With r²SCAN+rVV10, we obtain for the band of the antisymmetric Mo-Cl stretch of Cl bonded to Mo (the higher in wavenumber of 2 such; one mode per cell) at the reacting site before the step O-MoCl4* + NH3 → O-MoCl3(NH2)* + HCl (earlier: MoCl5 binds at O-H and loses Cl as HCl) on α-cristobalite SiO2(101) with 4.9 single silanols per nm² (1.6 nm² cell) (remark: such values missed their lab check in r2SCAN+rVV10) a vibrational frequency in the harmonic approximation of 434 cm⁻¹. With rev-vdW-DF2, we obtain for the band of the rock of CH3 bonded to Si (mixed with the antisymmetric Si-C stretch of CH3 bonded to Si; skeletal bend at Si bonded to two C and two N; the 2nd highest in wavenumber of 4 such; one mode per cell) at the reacting site after the step N-H* + SiMe3(NMe2) → N-SiMe2(NMe2)* + CH4 on β-Si3N4(0001) with 6.0 NH2 and 6.0 NH per nm² (1.5 nm² cell) (remark: such values missed their lab check in r2SCAN+rVV10; the product may have lower forms) a vibrational frequency in the harmonic approximation of 766 cm⁻¹. Calculations on the hydrogen-silicon pair (H$_\text{i}$–Si$_\text{Ga}$) in β-Ga$_2$O$_3$ (charge 0, at a 4-fold site of Ga, C1 symmetry, local vibrational mode: the 2nd highest of 5) with PBEsol at r²SCAN's lattice yield a vibrational frequency in the harmonic approximation of 1542 cm⁻¹. With rev-vdW-DF2, we obtain for the band of the C-C stretch of CH bonded to two C and Ru (mixed with the bend of CH bonded to two C and Ru; the 4th highest in wavenumber of 4 such; one mode per cell) at the reacting site after the step aniline → NHPh* + H* (aniline dissociates at a bond to H) on bare Ru(0001) (1.0 nm² cell) (remark: such values missed their lab check in r2SCAN+rVV10; the product may have lower forms) a vibrational frequency in the harmonic approximation of 916 cm⁻¹.